Simulation summary

With HSE06, we obtain for the N–Hf complex (N_O–Hf_Y) in C-type O3Y2 (charge -1, spin 1/2, on the Y site with 6 O at a mean 2.28 Å, about C1 symmetry, nucleus: Y with 6 O at 2.28 to 2.36 Å, with the most spin) (remark: hardly checked against measurements for such a metal; the orbital term is left out, and may be large; the isotropic part lacks core polarization) a smallest-magnitude principal value of the ⁸⁹Y hyperfine tensor of -43.8 MHz, an intermediate-magnitude principal value of the ⁸⁹Y hyperfine tensor of -44.1 MHz and a ⁸⁹Y hyperfine A-tensor eigenvalue of largest magnitude of -50.2 MHz.